DFT results

amorphous In-Zn-O with In:Zn = 1:3, O atom (bonded to 3 In and 1 Zn; 2.54 Å from the defect) at interstitial H (charge -1; as H on metal; nearest metals Zn at 1.6 Å, Zn at 1.7 Å, In at 2.7 Å, Zn at 2.7 Å and In at 2.8 Å) / HSE06 on r2SCAN geometries (remark: such values missed their lab check; a learned potential made the glass; usually not the lowest form at this charge) / quadrupole coupling C_Q of ¹⁷O -1.72 MHz
surface reaction MoI$_{4}$* + SiI$_{3}$* ⟶ MoI$_{3}$* + SiI$_{4}$* on the Si-terminated tetragonal MoSi$_{2}$(112) slab / rev-vdW-DF2 (remark: this method missed its lab check; close to its periodic image, so may depend on the cell's size; only an estimate, as no saddle converged) / activation barrier from the separately adsorbed reactants 0.53 eV
amorphous Ga-Zn-O with Ga:Zn = 5:1, Ga atom (bonded to 4 O at 1.82 to 1.86 Å) (the 2nd highest in coupling of 3 such), pristine, quenched model 1 / r2SCAN (remark: such values missed their lab check; a learned potential made the glass) / quadrupole coupling C_Q of ⁷¹Ga 7.5 MHz / field-gradient asymmetry η 0.55
the gas-phase reaction La(tBu)Cl2 → LaCl2 + tBu / ωB97M(2)//PBE0-D3(BJ) (remark: not checked against measurements) / bond dissociation enthalpy at 298 K 248.7 kJ/mol
gas-phase dissociative electron attachment e⁻ + TaMe4 → TaMe3 + CH3⁻ / r2SCAN-D4//ωB97X-D3(BJ) (remark: not checked against measurements; a structure keeps a stray imaginary mode; a ground state's spin is unsure) / thermochemical threshold energy at 0 K 3.03 eV
bulk solid MgO (space group Fm-3m), etch reaction MgO(s) + 2 Hacac(g) → Mg(acac)2(g) + H2O(g) / r2SCAN+rVV10 / overall reaction energy per atom removed 0.34 eV
stepped (0001) surface of 4H-SiC (bilayer step height), all other surface sites capped by H, reaction CH3* → CH2* + H* (decomposition of an adsorbed fragment; the group's H moves to a surface C atom that is two bonds from its site) at two neighbouring atoms of a step's edge (C-CH3 and bare C), surface cell area 2.62 nm² / transition-state theory on ωB97M-V//r2SCAN+rVV10 with a CCSD(T) cluster correction (remark: r2SCAN+rVV10 missed its lab check on barriers) / log10 of the rate constant of crossing the barrier in s⁻¹ (1100 °C) 7.8 / log10 of the rate constant of crossing the barrier in s⁻¹ (1350 °C) 8.6 / log10 of the rate constant of crossing the barrier in s⁻¹ (1600 °C) 9.2
reaction Al(C2H5)2(Cp)* → Al(C2H5)(Cp)* + C2H5* on Al-terminated θ-CuAl2(001) / harmonic transition-state theory on RPBE//rev-vdW-DF2 (remark: a bond is so stretched that an adsorbate may be little more than its pieces) / log10 of the backward rate constant in s⁻¹ (300 °C, per site at unit coverages) 3.9
Si(001) with an overlayer of Si$_{4}$O$_{5}$N$_{2}$, Si atom (bonded to 1 O at 1.65 Å and 3 Si at 2.34 to 2.51 Å; 1.1 Å into the Si from the interface) in a stack / PBEsol ΔSCF on HSE06 geometries (remark: atoms' shifts narrowly missed their lab check; one small model of the interface; the frozen core made Si's shifts 12% too large in test molecules) / core-level Si 2p binding-energy shift (relative to the mean line inside the Si) 0.93 eV / initial-state part of the Si 2p shift (relative to the mean line inside the Si) 0.66 eV / final-state (screening) part of the Si 2p shift (relative to the mean line inside the Si) 0.27 eV
an O vacancy near the interface of SiO2 on Si0.75Ge0.25(001) strained to Si, 0.7 Å into the amorphous SiO2 from interface 2, at a site bonded to 2 Si / HSE06 (remark: one site in one model) / net spin moment (charge state +1) 1 μB / shortest distance across the vacancy, Si-Si (charge state +1) 4.29 Å / largest Hirshfeld spin of one atom, on Si (charge state +1) 0.57 μB
thermal ALD of Rh on Rh(111) from Rh(C2H4)2Cp, then HCOOH, doses: 10 Pa for 2 s then 100 Pa for 10 s, with 5 s purges / a mean-field microkinetic model on rev-vdW-DF2 (worse than guessing on published processes) (remark: this model missed its lab check; the model has no sink for the precursor's carbon, so any that stays limits growth; self-limited growth, with solid C favoured) / net Rh growth per cycle (400 °C) 0.43 atoms/nm²
polar Pca2₁ phase of HfO$_{2}$ with 6.25 cat.% Si, (111) thin film, in-plane biaxial strain +2%, one Hf$_{30}$Si$_{2}$O$_{64}$ quasirandom supercell, homogeneous ferroelectric switching with the path passing through the tetragonal polymorph / r2SCAN+rVV10 (remark: not checked against measurements; the polar phase is strongly distorted; the path passes a structure below both polar states; the tetragonal structure is distorted) / switching barrier 8.8 meV per formula unit
reaction HMe-amd* → Me-amd* + H* on Al/Sc-terminated Al3Sc(111), HMe-amd: N,N'-dimethylacetamidine, Me-amd: N,N'-dimethylacetamidinate / rev-vdW-DF2 (remark: not checked against measurements) / reaction energy (each species adsorbed separately) -0.54 eV
extra antimony atom in organosilicate glass (SiCOH) in which every Si bears one methyl group, q = -1, E$_{F}$ = E$_{g}$/2 above the VBM, average of the lowest-energy sites of all cells / r2SCAN (remark: not checked against measurements; the glass is a bond-switching model) / solution energy (against bulk Sb) 3.50 eV / solution energy (against a free Sb atom) 0.96 eV
clean (111) facet of Cu, ethanol adsorbed, 0.88 nm² surface unit cell / transition-state theory on r2SCAN+rVV10 / Arrhenius activation energy of molecular desorption (250 °C) 0.55 eV / log10 of the prefactor of molecular desorption in s⁻¹ (250 °C) 15.9 / log10 of the rate constant of molecular desorption in s⁻¹ (150 °C) 9.3 / log10 of the rate constant of molecular desorption in s⁻¹ (250 °C) 10.6 / log10 of the rate constant of molecular desorption in s⁻¹ (350 °C) 11.4 / log10 of the rate constant of molecular desorption in s⁻¹ (450 °C) 12.0
amorphous indium gallium zinc oxide with an atomic ratio of In:Ga:Zn = 3:1:2, O atom (bonded to 3 In; 3.13 Å from the defect) at an O vacancy holding two H (charge 0; as two H on metals; the missing O was bonded to 2 In, 1 Ga and 1 Zn; nearest metals In at 2.1 Å, In at 2.1 Å, Ga at 2.3 Å, Zn at 2.8 Å and Ga at 3.3 Å) / LAK on r2SCAN geometries (remark: such values missed their lab check; a learned potential made the glass; includes a lasting rearrangement of the glass) / quadrupole coupling C_Q of ¹⁷O 3.59 MHz
gas-phase reaction CH3CH2CH3 → CH3CHCH3 + H / a collision-limit estimate on ωB97M-V//PBE0-D3(BJ) with Lindemann falloff (remark: not checked against measurements) / log10 of an upper bound on the rate constant in s⁻¹ (300 °C, in 100 Pa of N2) -19.6
amorphous indium gallium zinc oxide with an atomic ratio of In:Ga:Zn = 1:3:2, O atom (neighbours Ga at 1.83 Å (which has 4 O), Ga at 1.86 Å (3 O), Zn at 1.99 Å (4 O); 3.2 Å from the defect) at an O vacancy holding one H (charge 0; as H on metal; the missing O was bonded to 3 Ga; nearest metals Ga at 1.8 Å, Ga at 1.8 Å, Ga at 2.0 Å, Ga at 3.5 Å and Zn at 3.5 Å) / HSE06 on r2SCAN geometries (remark: a learned potential made the glass; it may ionize in a larger cell; this form is never the stable one in HSE06) / net s spin on the atom (in its PAW sphere) 0.008 electrons / net p spin on the atom (in its PAW sphere) 0.037 electrons
amorphous TiO2 with 4.1 OH per nm², carrying the product of O-H* + MoF6 → O-MoF5* + HF (with that O pulled off the surface in the product's settled form), reaction MoOF5* + H2 → MoHOF4* + HF, 1.46 nm² surface unit cell / r2SCAN+rVV10 (remark: not checked against measurements; one patch of a glass that a learned potential made; the precursor's own reaction is doubtful; the reference surface relaxed to a lower form; the surface rearranged as it relaxed) / transition-state energy (relative to the separated reactants) 1.49 eV / reaction energy (from the separated reactants to the adsorbed products) 1.08 eV / reaction energy (from the separated reactants to the separated products) 1.60 eV / reaction energy (from the separated reactants to the separated products, with the surface annealed) 1.40 eV / desorption energy of the gaseous product 0.52 eV
the gas-phase dissociation SiMe2⁻ → SiMe + CH3⁻ / ωB97M-V//ωB97X-D3(BJ) (remark: not checked against measurements) / dissociation energy at 0 K 3.49 eV
the (21-34) twin boundary in WC-type TaN / r2SCAN (remark: not checked against measurements; a lower structure may exist) / work of separation to the crystal's plain, relaxed faces 3.51 J/m²
Mo(110)-(2×1) with 0.5 ML of O in threefold hollow sites, intact adsorbed HfBr4, adsorption density 0.89 nm⁻² / r2SCAN on r2SCAN+rVV10 geometries (remark: partly dissociated, with a bond stretched by over 18%) / work function with the adsorbate 5.24 eV
base-centered orthorhombic (BCO) nitinol, r2SCAN-relaxed structure, a < c < b / HSE06 / ballistic conductance per area (across the (001) plane) 0.341 ×10¹⁵ S/m² / ballistic conductance per area (across the (100) plane) 0.377 ×10¹⁵ S/m² / ballistic conductance per area (across the (010) plane) 0.283 ×10¹⁵ S/m² / ballistic conductance per area (across the (110) plane) 0.372 ×10¹⁵ S/m² / ballistic conductance per area (across the (101) plane) 0.392 ×10¹⁵ S/m² / ballistic conductance per area (across the (011) plane) 0.334 ×10¹⁵ S/m²
reactant complex of the gas-phase abstraction Ni(dmap)2 + H → Ni(CH3N(CH3)CH2CH(CH2)O)(dmap) + H2, doublet; dmap: 1-dimethylamino-2-propoxide / PBE0-D3(BJ)//ωB97X-D3(BJ) (remark: not checked against measurements) / enthalpy at 298 K relative to the separated reactants -78.8 kJ/mol
the gas-phase dissociation Hf(MeCp)Me(OMe)⁺ → Hf(MeCp)(OMe) + CH3⁺ / ωB97M-V//ωB97X-D3(BJ) (remark: not checked against measurements; spin-contaminated) / dissociation energy at 0 K 7.10 eV
a rearranged form of amorphous Ta2O5 with OH, after adsorbing 4.7 HF per nm², 1.27 nm² cell / r2SCAN+rVV10 (remark: a rebuilt layer, which a real surface needn't reach; from a provisional projection; one patch of a glass that a learned potential made) / mean ICOHP of the intact back bonds to Ta before the modification (surface O bonded to 1 H of the added atoms) -6.42 eV / mean ICOHP of the intact back bonds to Ta after the modification (surface O bonded to 1 H of the added atoms) -4.97 eV
the gas-phase dissociative electron attachment e⁻ + SeF3 → SeF2 + F⁻ / CCSD(T)//ωB97X-D3(BJ) (remark: not checked against measurements) / thermochemical threshold energy at 0 K -0.75 eV
methylated amorphous SiO$_{2}$ with 2.8 × 10¹⁴ Si-CH$_{3}$/cm² and 1.4 × 10¹⁴ OH/cm² (SiOCH model), reaction C-H* + RuO4 → C-(RuO4·H)* at a full inhibitor layer of bis(dimethylamino)dimethylsilane (bound by SiMe2(NMe2)2 + H* → SiC4H12N* + C2H7N; 0.7 per nm²), 10 Pa gas pressure, 1.45 nm² cell / transition-state theory on r2SCAN+rVV10 (remark: not checked against measurements; one patch of a glass that a learned potential made; the slab may have a lower form; with estimated vibrations) / log10 of the net rate per site in s⁻¹, ignoring competing reactions (150 °C) -9.6 / log10 of the net rate per site in s⁻¹, ignoring competing reactions (250 °C) -7.8 / log10 of the net rate per site in s⁻¹, ignoring competing reactions (350 °C) -6.9
surface decomposition of SiHF$_{2}$* to SiHF* + F* on the Si termination of CoSi$_{2}$(111) / rev-vdW-DF2 (remark: not checked against measurements) / reaction energy (each species adsorbed separately) 0.27 eV
amorphous In-Zn-O with In:Zn = 1:5, 13 non-hydroxyl O atoms (those within 4 Å of the defect) at interstitial H (charge +1; as a hydroxyl; nearest metals Zn at 2.4 Å, Zn at 2.5 Å, Zn at 2.6 Å, Zn at 2.6 Å and Zn at 2.7 Å) / r2SCAN (remark: not checked against measurements; a learned potential made the glass; includes a lasting rearrangement of the glass; without the cell's charged background, about 0.2 eV higher per unit of positive charge) / mean initial-state O 1s binding-energy shift (relative to the same atoms without the defect) -0.01 eV
single Nb atom on suspended single-layer 1T-PtSe$_{2}$ with one V_Se in the top face, adatom binding site reached from the lower side / r2SCAN+rVV10 (remark: this method missed its lab check) / height above the sheet's mid-plane -2.25 Å
gas-phase dissociation WMe5 → WMe4 + CH3 / ωB97M-V//ωB97X-D3(BJ) (remark: not checked against measurements) / bond dissociation energy at 0 K 1.69 eV